With PBEsol, we obtain for orthorhombic BaLa₂Hg₄ (Immm) an atomic volume of 29.0 Å³/atom.

Calculations on orthorhombic IrF₄ (Fdd2) (ε_biax = -0.5% in the (100) plane) with r2SCAN yield an atomic volume of 12.7 Å³/atom.

With PET-OMat-S (machine-learned potential), we obtain for monoclinic PtPdV₆Si₄ (Pm) (uniaxial [010] strain of -2%) an atomic volume of 13.6 Å³/atom.

Calculations on hexagonal NiO₂ (P6₃mc) with LDA yield an atomic volume of 9.3 Å³/atom.

Calculations on triclinic C₁₀H₁₂As₂O₈S₂ (P1̄) with SevenNet-0+D3(BJ) (machine-learned potential) yield an atomic volume of 10.6 Å³/atom.

Calculations on rhombohedral In₅AsSb₄ (R3̄m) (at 6 gigapascals) with PBEsol yield an atomic volume of 24.4 Å³/atom.

Calculations on tetragonal PtPd₃Fe₄ (I4/mmm) (spin polarisation off) with PBEsol yield an atomic volume of 12.3 Å³/atom.

Calculations on rhombohedral InGaAl₅N₇ (R3m) with PBEsol yield an atomic volume of 11.3 Å³/atom.